First-principles data

According to WC, TaNb2N3 in R32 (remark: doubtful: it includes the strain energy of another functional's geometry) has an energy of mixing ΔE_mix (reference states: TaN and NbN, both in space group P-6m2) of -2.713 meV per atom.